formula  space group  method  volume-normalized absorption cross section of a small nanosphere in water (400–700 nm) [μm²/μm³]  volume-normalized absorption cross section of a small nanosphere in water (700–1350 nm) [μm²/μm³]
tetragonal MgAg3Zn2  P4/mmm, No. 123  r2SCAN meta-GGA  19  1.0
Ni3RhGe4  Pm  r2SCAN meta-GGA  13  4.7
tetragonal La2Pt4CuSi3  P-4m2, No. 115  r2SCAN meta-GGA  19  7.0
tetragonal LaTiIr2Al  I-4m2, No. 119  r2SCAN meta-GGA  12  6.0
tetragonal SrPd2SnBi  P4/nmm, No. 129  r2SCAN meta-GGA  32  5.8
CaMgTl2  Fm-3m  r2SCAN meta-GGA  29  1.3
monoclinic La2Co2SnGeC  Cm, No. 8  r2SCAN meta-GGA  16  5.8
YMg2Au2Ga2  R-3m  r2SCAN meta-GGA  22  7.5
orthorhombic Mg6CuAu5  Cmmm, No. 65  r2SCAN meta-GGA  8.2  2.2
TiCrB2  Amm2  r2SCAN meta-GGA  12  3.9
tetragonal SrAu4Al8Si  I4/mmm, No. 139  r2SCAN meta-GGA  18  7.0
tetragonal Cs2Gd2Bi2S  I4/mmm, No. 139  r2SCAN+rVV10  13  3.6
hexagonal Y2WIr3  P6_3/mmc, No. 194  r2SCAN meta-GGA  11  4.3
orthorhombic Hf3Ni4P4  Immm, No. 71  r2SCAN meta-GGA  14  5.3
tetragonal La2TiRh4As3  P-4m2, No. 115  r2SCAN meta-GGA  11  5.1
tetragonal YHfTiIr2  I-4m2, No. 119  r2SCAN meta-GGA  14  6.2
orthorhombic ScZrCu  Fmmm, No. 69  r2SCAN meta-GGA  18  3.2
cubic La6In2CO  Fm-3m, No. 225  r2SCAN meta-GGA  22  4.1
CaAu6Zn3  P1  r2SCAN meta-GGA  27  2.7
tetragonal Ni5GaB  P4/mmm, No. 123  r2SCAN meta-GGA  15  4.3
hexagonal ZnGa11  P6/mmm, No. 191  r2SCAN meta-GGA  1.7  0.46
monoclinic Cu5Si2S7  Cc, No. 9  r2SCAN meta-GGA  1.7  3.6
tetragonal Pd7AuSb2  I4/mmm, No. 139  r2SCAN meta-GGA  20  5.3
hexagonal Cu2HfAl  P6_3/mmc, No. 194  r2SCAN meta-GGA  13  4.8
monoclinic Pd8InP2  C2/m, No. 12  r2SCAN meta-GGA  21  5.3
tetragonal Hf2FeAu  P4/mmm, No. 123  r2SCAN meta-GGA  17  6.9
cubic Sr2AlIrO6  Fm-3m, No. 225  r2SCAN meta-GGA  8.7  22
triclinic Y3CoC4  P-1, No. 2  r2SCAN meta-GGA  20  6.0
hexagonal Tm5Ge3C  P6_3/mcm, No. 193  r2SCAN meta-GGA  15  6.0
orthorhombic Ba3Mg2Sn9  Immm, No. 71  r2SCAN meta-GGA  13  3.8
orthorhombic Ti2Rh3Ir3  Pmmm, No. 47  r2SCAN meta-GGA  5.9  3.5
La3Cu2Sn7  Cmmm  r2SCAN meta-GGA  14  4.1